Simulation summary

| Compound | Symmetry | System | Theory | Remark | Result |
|---|---|---|---|---|---|
| amorphous In-Ga-Zn oxide (In:Ga:Zn = 2:2:1) | - | O atom (neighbours Zn at 1.86 Å (which has 4 O), Zn at 1.86 Å (5 O), In at 2.07 Å (6 O); 2.75 Å from the defect) at interstitial H (charge -1; as H on metal; nearest metals Zn at 1.6 Å, In at 1.9 Å, In at 3.0 Å, Zn at 3.3 Å and Zn at 3.3 Å) | r2SCAN | such values missed their lab check; a learned potential made the glass; usually not the lowest form at this charge; includes a lasting rearrangement of the glass | ¹⁷O NMR quadrupolar coupling parameter C_Q 4.40 MHz; electric field gradient asymmetry parameter 0.49 |
| δ-ZnCl2 (100) slab | - | reaction Zn* + 2 Cl* + 2 HNMe2(g) → Zn vacancy + Zn(NMe2)2(g) + 2 HCl(g) at a top Zn atom (originally bonded to 4 Cl), surface area of 1.82 nm² per cell | ωB97M-V//r2SCAN+rVV10 | r2SCAN+rVV10 missed its lab check on which materials etch | overall ΔE per removed atom 5.14 eV |
| gaseous PCl2(SH) | - | - | PBE0-D3(BJ) | - | minimum P-Cl distance from the central atom to a ligand 2.051 Å; longest P-Cl bond length, centre to ligand 2.065 Å; P-S bond length (central atom to ligand) 2.108 Å; intrinsic atomic orbital charge on the central P 0.60 e; Bader charge of the central P atom 1.40 e |
| product-side complex on the gas-phase ligand-exchange pathway from MoOF4 + AlCl3 to MoOClF3 + AlCl2F | - | spin singlet | ωB97X-V | - | Al-F bond distance (bond that forms during the reaction) 1.75 Å; Mayer bond order of the Al–F bond formed in the reaction 0.71 |
| OH/H-terminated Si(100)-(2×1) (one of each per dimer, all OH on the same side of the dimer row) | - | C atom (in C4F5; bonded to 2 C, and to Si of the surface) of reacted hexafluorobutadiene (split into C4F5 (on Si) and F (on Si)), coverage 0.85 × 10¹⁴ cm⁻² | PBEsol ΔSCF on r2SCAN+rVV10 geometries | not checked against measurements; other products may be lower | core-level C 1s binding-energy shift (relative to C bonded to 2 C and F in gaseous C4F6) -4.67 eV |
| Ca+Zr co-substituted AlN in the zinc blende structure (cation site fractions: Ca 12.5%, Zr 12.5%) | - | σ = 0, single SQS configuration, Al36Ca6Zr6N48 | r2SCAN | not checked against measurements | ΔE relative to wurtzite 77.5 meV per formula unit |
| wurtzite CoO(0001) with 5.7 bridging OH per nm² (a model of cobalt's native oxide), carrying the product of MoCl5 → MoCl4* + Cl* | - | reaction MoCl4* + H2 → MoHCl3* + HCl, A = 1.40 nm² per cell | r2SCAN+rVV10 | other bonds change too; the precursor's own reaction is doubtful | Mo-H distance of the bond formed in the reaction, in the product geometry 1.69 Å |
| organosilicate glass (SiCOH) with CH2 as a quarter of its bridges (modelled as Si32C16O48H32) | - | one He atom, at one cell's bottleneck, in a ring of 8 Si, 2 C and 6 O atoms, centred 1.22 Å from the nearest atom of the undisturbed glass, closest contact He to H 2.13 Å, at the transition state | r2SCAN+rVV10 | the glass is a bond-switching model | atoms-in-molecules (AIM) charge on helium -0.02 e; Δr_max of the host atoms 1.05 Å; ΔE_strain of the amorphous host 0.13 eV |
| reaction Rh(acac)(CO)2(g) → Rh(s) + 3/2 C2H2(g) + 4 CO(g) + 2 H2(g) | - | acac: acetylacetonate | r2SCAN+rVV10//rev-vdW-DF2 | this method missed its lab check, putting depositions too far uphill | reaction energy (electronic) 8.67 eV; Gibbs free energy of reaction at 200 °C and 1 bar partial pressure of each gas 3.37 eV; Gibbs free energy of reaction at 300 °C and 1 bar partial pressure of each gas 2.44 eV; Gibbs free energy of reaction at 400 °C and 1 bar partial pressure of each gas 1.50 eV |
| monoclinic (P21/c) ZrO2 with Sr on 6.25% of the cation sites and compensating vacancies on 3.12% of the O sites | - | clamped to the polar phase's (111) plane at +2% biaxial strain, in its own lowest orientation, one quasi-random Zr30Sr2O62 cell | r2SCAN | not checked against measurements | tr(ε^S)/3 (static, relative) 21.5; static permittivity normal to the film at fixed strain, with its long axis at about 55° to the film's normal, its twofold axis at about 55° to the film's normal and the normal within its obtuse angle 21.9; tr(ε_∞)/3 4.85; smallest principal component of the clamped static dielectric tensor 18.3; median principal value of the static relative permittivity tensor, constant strain 22.4; greatest principal value of the static relative permittivity tensor at zero strain change 24.0 |
| N,N'-diisopropylacetamidine adsorbed on α-cristobalite SiO2(101) with 4.9 single silanols per nm² | - | undissociated, 0.61 molecules/nm² | r2SCAN+rVV10 | - | slab deformation energy 0.35 eV; distortion energy of the adsorbate, E_dist,ads 0.09 eV; interaction energy between the distorted adsorbate and distorted surface -1.67 eV; non-local van der Waals contribution to the adsorption energy -0.45 eV |
| the reaction SiF2I* → SiFI* + F* on Si-terminated C49-TiSi2(021) (axes a < c < b) | - | - | harmonic transition-state theory on r2SCAN+rVV10//rev-vdW-DF2 | the same calculation in rev-vdW-DF2 missed its lab check on barriers; a pose with a barely broken bond is lower | log10(k_1/s⁻¹), forward step, T = 200 °C 4.3; log10(k_1/s⁻¹), forward step, T = 300 °C 5.8; log10(k_1/s⁻¹), forward step, T = 400 °C 6.8 |
| beta′-ZnAg | - | no grain boundaries, completely diffuse surface scattering, orientation average | RPBE + a Boltzmann size-effect model | not checked against measurements; its bulk resistivity comes from a calculation that missed its lab check | 295 K resistivity of a 5 nm-thick film 15.1 μΩ-cm; 295 K resistivity of a 10 nm-thick film 11.2 μΩ-cm; 295 K resistivity of a 20 nm-thick film 9.15 μΩ-cm; 295 K resistivity of a 50 nm-thick film 7.91 μΩ-cm |
| aqueous-phase deprotonation step [Ir(OH)3(H2O)3] → [Ir(OH)4(H2O)2]⁻ + H⁺ | - | - | LC-ωPBE-D3(BJ)/SMD//B3LYP-D4 with no outer waters and a literature proton hydration energy | the same calculation in ωB97M-V/SMD missed its lab check; the method's mean absolute error on like measurements is 4.1 log units | ionisation constant pKa at 25 °C 12.9 |
| amorphous HfO2 with 6.7 OH/nm² | - | reaction O-[C3H9Si]* + Hf(OtBu)4 → O-Hf(OtBu)3* + [C3H9Si]OtBu (Hf(OtBu)4 = tetrakis(tert-butoxo)hafnium) at a full inhibitor layer of (dimethylamino)trimethylsilane (bound by SiMe3(NMe2) + H* → SiC3H9* + C2H7N; 2.5 per nm²), A = 1.19 nm² per cell | r2SCAN+rVV10 | not checked against measurements; crowded by its periodic images; one patch of a glass that a learned potential made | surface reaction barrier starting from the adsorbed state 2.06 eV |
| clean, fully strained Si0.5Ge0.5(001)-2×1, lattice-matched in plane to Si (strain −2.0%) | - | reaction AsH3(g) → AsH2* + H* (dissociative adsorption) at the two atoms of one dimer (bare Si and bare Si), A = 2.36 nm² per surface cell | r2SCAN+rVV10 | this method missed its lab check on barriers; one random arrangement of the alloy | barrier height referenced to the adsorbed state 0.74 eV; apparent barrier referenced to separated reactants -0.34 eV; reverse reaction barrier 2.09 eV |
| gaseous SiMe2(CF3) | - | name: dimethyl(trifluoromethyl)silicon | ωB97M-V//ωB97X-D3(BJ) | - | Si(3p) character of the attached electron's orbital at the anion's equilibrium geometry 60 %; Si(3s) character of the attached electron's orbital at the anion's equilibrium geometry 21 %; H(1s) character of the attached electron's orbital at the anion's equilibrium geometry 6 %; C(2p) character of the attached electron's orbital at the anion's equilibrium geometry 6 %; RMS radius of the excess-electron orbital in the relaxed anion 1.8 Å |
| Cl_O defect in a-Ga-Zn-O (Ga/Zn = 1/2) | - | O site originally coordinated by Ga (1.92 Å) and three Zn (1.96, 1.99, 2.09 Å), E_F at the CBM, referenced to ½Cl2 and ½O2 | HSE06 | a learned potential made the glass; not checked against measurements; one site in one model; includes a lasting rearrangement of the glass | energy of formation for charge state +1 1.45 eV; energy of formation for charge state -1 2.49 eV |
| clean (111) facet of Cu | - | trichloro(cyclopentadienyl)hafnium adsorbed on a full inhibitor layer of aniline (bound by aniline → C6H6N* + ½ H2; 5.4 per nm²), supercell area 1.48 nm², p_gas = 10 Pa | transition-state theory on rev-vdW-DF2//r2SCAN+rVV10 | not checked against measurements; with estimated vibrations | log10 of the equilibrium fractional coverage by the intact molecule at 250 °C, ignoring reactions -10.7 |
| uncovered (110) face of molybdenum | - | surface Mo atom (bonded to 10 Mo, and to Cl of the adsorbate; level with the adsorbate-free surface's top heavy atom) beside intact adsorbed HfCl4, coverage 0.89 × 10¹⁴ cm⁻² | r2SCAN ΔSCF on r2SCAN+rVV10 geometries | its lab check passed, but had no case like this | Mo 3d5/2 core-level binding energy relative to E_F (calibrated against one experimental peak) 227.73 eV; E_B(Mo 3d5/2) − E_B(substrate Mo 3d5/2) -0.16 eV; initial-state component of the Mo 3d5/2 binding energy shift with respect to the substrate line -0.03 eV; Mo 3d5/2 final-state shift vs. the substrate line -0.13 eV |
| Sc(acac) adsorbed on Al/Sc-terminated Al3Sc(111) | - | acac: acetylacetonate | optB88-vdW//rev-vdW-DF2 | the same calculation in rev-vdW-DF2 missed its lab check | E_form using solid Sc and CH4, H2O and H2 gases as references 1.75 eV |
| bixbyite In2O3 | Ia-3 | F on O's site, in its lowest form at each charge | HSE06 | not checked against measurements | lowest principal elastic dipole moment at charge +1 and E_F = E_v (positive sign: defect expands the lattice) 1.2 eV; intermediate principal component of the defect elastic dipole in charge state +1, Fermi energy at the valence-band maximum, positive for a defect that expands the host 2.3 eV; highest elastic dipole principal value for the defect with charge +1, Fermi level at the top of the valence band (expansion positive) 3.3 eV |
| zinc-blende GaP | F-43m | interstitial P, charge +1, atom: Ga with 3 P at 2.22 to 2.26 Å, 2.2 Å from the defect | HSE06 ΔSCF on r2SCAN geometries | such values missed their lab check, which had only other elements | ΔBE(Ga 2p) vs. defect-free bulk 0.66 eV |
| gaseous SnMe2(vinyl) | - | name: dimethyl(vinyl)tin | binary-encounter-Bethe (BEB) theory on Hartree-Fock orbitals with an ωB97M-V threshold | not checked against measurements | total ionization cross section at an incident electron energy of 50 eV 14.7 Å²; total ionization cross section at an incident electron energy of 70 eV 15.2 Å²; total ionization cross section at an incident electron energy of 100 eV 14.4 Å²; total ionization cross section at an incident electron energy of 200 eV 11.0 Å²; total ionization cross section at an incident electron energy of 500 eV 6.26 Å²; total ionization cross section at an incident electron energy of 1000 eV 3.75 Å² |